bulk GaP (F-43m) in which 3.12% of the gallium sites are occupied by thallium (impurity density 7.7×10²⁰ cm⁻³), periodically doped with neutral impurities, r2SCAN cell parameters from before doping, excluding SOC by TASK on r2SCAN geometries (remark: not checked against measurements) → number of free carriers per dopant in the host's bands 0.00